First-principles data

Within r²SCAN+rVV10 with HSE06 band edges, P63/m Ba4Ta2O9(0001) on Pmn21 Cu3PSe4(110) is found to have an E_v(Ba₄Ta₂O₉) - E_v(Cu₃PSe₄) of -1.83 eV and an E_c(Ba₄Ta₂O₉) - E_c(Cu₃PSe₄) of 2.70 eV. the interface between TaB₂ and In₂AsP(001) was studied in r²SCAN with HSE06 band edges (remark: this method failed a lab check: a barrier's change between two contacts on one III–V crystal; this method failed a lab check: a barrier's change between two nitrides or other such compounds on Si or Ge), where its electron injection barrier equals -0.08 eV and its hole injection barrier equals 0.83 eV. a MnPt(110)/InSb(110) junction was studied in r²SCAN+rVV10, where its shortest distance across the interface equals 2.61 Å and its interfacial dipole shift equals 0.28 eV. Within DFT-HSE06, TiC(111)/4H-SiC(0001) interface with As substituted for Si (areal density 3.05 × 10¹⁴ cm⁻²) (remark: a lone dopant may differ; an idealized interface; the same calculation in r2SCAN failed its lab check on Si and Ge) is found to have an n-SBH shift relative to the undoped interface of -0.28 eV. Within r²SCAN+rVV10 with HSE06 band edges, Fm-3m CoSi2(110) on I-42d AgInTe2(110) (remark: this method failed a lab check: a barrier's change between two metals on one substrate) is found to have an electron injection barrier of 0.19 eV and a hole injection barrier of 0.61 eV. a β-(Al₀.₁₂₅Ga₀.₈₇₅)₂O₃/β-(Al₀.₇₅In₀.₂₅)₂O₃ heterostructure, strained to β-Ga₂O₃ (001) was studied in a dielectric-dependent hybrid + SOC, where its E_c(β-(Al0.75In0.25)2O3) - E_c(β-(Al0.125Ga0.875)2O3) equals 0.585 eV, its calculated band gap of β-(Al0.125Ga0.875)2O3 equals 5.231 eV and its calculated band gap of β-(Al0.75In0.25)2O3 equals 6.107 eV. Ni3B on SiGe(110) was studied in DFT-r2SCAN, where its interfacial energy γ equals 0.47 J/m². Within r²SCAN+rVV10, P4/nmm WO3(001) on F-43m GaP(100) is found to have a shortest distance across the interface of 1.88 Å and an interfacial dipole shift of 0.11 eV.